crystal	system	theory	remark	desorption energy of the gas-phase product [eV]
amorphous SiO2 surface bearing 4.1 OH per square nanometer	etch step (*O)SiF3 + SF4(g) → *OSF3 + SiF4(g) (SF4 breaking the last Si-O back bond; once the site has reacted with 2 HF), at the Si that starts bonded to F at 1.56, F at 1.57, F at 1.57 and O at 1.60 Å, whose 1.60 Å bond breaks, 1.45 nm² cell	rev-vdW-DF2//r2SCAN+rVV10	not checked against measurements; a better way to the gas may need less; one patch of a glass that a learned potential made; one site of one small amorphous model; the surface is metastable, as it has a lower form	0.32